Within the study of a defect (r2SCAN+rVV10, against HSE06's band edges, with one trapped carrier's self-interaction removed), Ge on As's site in Al6As4S3 (Cmc21) is found to have a formation energy of the defect with the Fermi level at mid-gap, under growth conditions that favour it of 0.68 eV.

Within r²SCAN, FeIr4 (I4/m) is found to have a net magnetization of 0.0 μB per atom.

cubic Sr4SiP4 (#218) was studied in r2SCAN+rVV10, where its net magnetization equals 0.0 μB per atom.

Within HSE, monoclinic InMgAgSe3 (#8) is found to have a calculated E_g of 1.2 eV.

Ce15BiO32 (Im-3m) was studied in r²SCAN, where its E_f equals -3.5 eV per atom.

Within r2SCAN+rVV10, monoclinic ordered Ga0.5Al0.5S (#15) is found to have a volume per atom of 23 Å^3/atom.

Within r²SCAN, a (103) slab of tetragonal dizirconium silicide (#140) is found to have a vacuum work function of 3.6 eV.

Within r²SCAN, hexagonal Zr2Sc4RbB10O2 (#187) is found to have a dominant facet family's share of the equilibrium crystal shape (ECS) area of 89 % and a degree of elongation of the equilibrium particle shape of 1.

Within r²SCAN, a (221) slab of orthorhombic ditantalum carbide (#60) is found to have an E_surf of 3.4 J m-2.

Within r²SCAN, orthorhombic barium metatantalate (#63) is found to have a net magnetization of 0.0 μB per atom.

orthorhombic SnBa8O6 (#63) was studied in r²SCAN, where its shear modulus of elasticity equals 25 GPa and its modulus of elasticity equals 64 GPa.

A (116) slab of tetragonal Zn2La2O2Te2Se (#119) was studied in r²SCAN, where its E_surf equals 0.6 J m-2.